First-principles data

1. Li<sub>7</sub>RbSi<sub>2</sub>O<sub>8</sub> (C2/m): DFT-r2SCAN average atomic basin volume of rubidium from Bader analysis 22.2 Å³, average atomic basin volume of lithium from Bader analysis 3.1 Å³, average atomic basin volume of silicon from Bader analysis 2.8 Å³, average atomic basin volume of oxygen from Bader analysis 17.7 Å³
2. Rh<sub>2</sub>Zr (C2/m): DFT-r2SCAN average atomic basin volume of zirconium from Bader analysis 12.4 Å³, average atomic basin volume of rhodium from Bader analysis 17.9 Å³
3. V3Mn3Si2 (R32): DFT-r2SCAN average atomic basin volume of vanadium from Bader analysis 10.0 Å³, average atomic basin volume of manganese from Bader analysis 11.8 Å³, average atomic basin volume of silicon from Bader analysis 15.3 Å³
4. GaCaLiP<sub>2</sub> (C2/m): DFT-r2SCAN average atomic basin volume of lithium from Bader analysis 3.4 Å³, average atomic basin volume of calcium from Bader analysis 14.9 Å³, average atomic basin volume of gallium from Bader analysis 15.0 Å³, average atomic basin volume of phosphorus from Bader analysis 33.9 Å³
5. Zn<sub>2</sub>Au<sub>5</sub> (C2/c): DFT-r2SCAN average atomic basin volume of gold from Bader analysis 18.8 Å³, average atomic basin volume of zinc from Bader analysis 11.2 Å³
6. RhPbCsCl<sub>6</sub> (P312): r²SCAN+rVV10 average atomic basin volume of cesium from Bader analysis 39.1 Å³, average atomic basin volume of lead from Bader analysis 25.0 Å³, average atomic basin volume of rhodium from Bader analysis 13.3 Å³, average atomic basin volume of chlorine from Bader analysis 31.9 Å³
7. FePdSb6 (C2/m): DFT-r2SCAN average atomic basin volume of iron from Bader analysis 13.5 Å³, average atomic basin volume of palladium from Bader analysis 20.1 Å³, average atomic basin volume of antimony from Bader analysis 27.1 Å³
8. CuPt<sub>2</sub>Pd<sub>6</sub> (C2/m): DFT-r2SCAN average atomic basin volume of palladium from Bader analysis 14.8 Å³, average atomic basin volume of platinum from Bader analysis 16.4 Å³, average atomic basin volume of copper from Bader analysis 11.4 Å³
9. alpha-Na<sub>2</sub>Si<sub>2</sub>O<sub>5</sub>: DFT-r2SCAN average atomic basin volume of sodium from Bader analysis 8.8 Å³, average atomic basin volume of silicon from Bader analysis 2.8 Å³, average atomic basin volume of oxygen from Bader analysis 19.1 Å³
10. PuCeBr<sub>5</sub> (P2<sub>1</sub>/m): r²SCAN+rVV10 average atomic basin volume of cerium from Bader analysis 21.7 Å³, average atomic basin volume of plutonium from Bader analysis 22.9 Å³, average atomic basin volume of bromine from Bader analysis 34.6 Å³
11. FeMgP<sub>4</sub>O<sub>12</sub> (C2/c): r²SCAN+U average atomic basin volume of magnesium from Bader analysis 4.7 Å³, average atomic basin volume of iron from Bader analysis 9.4 Å³, average atomic basin volume of phosphorus from Bader analysis 2.8 Å³, average atomic basin volume of oxygen from Bader analysis 15.8 Å³
12. Ag2RhF6 (P42/mnm): DFT-r2SCAN average atomic basin volume of silver from Bader analysis 18.7 Å³, average atomic basin volume of rhodium from Bader analysis 11.3 Å³, average atomic basin volume of fluorine from Bader analysis 14.1 Å³